{"compound": "Ti3TaSiB7", "space_group": "Cmcm", "method": "r²SCAN", "ρ_calc [g/cm3]": 6.39, "E_compound − E_competing phases [meV atom⁻¹]": 26, "atomisation energy per atom [eV atom⁻¹]": 6.80, "electronic density of states at the Fermi level N(EF) [per eV per atom]": 0.13}
{"compound": "monoclinic Sn7PdZn16O32", "space_group": "#12", "method": "r²SCANh", "computed energy gap [eV]": 2.60}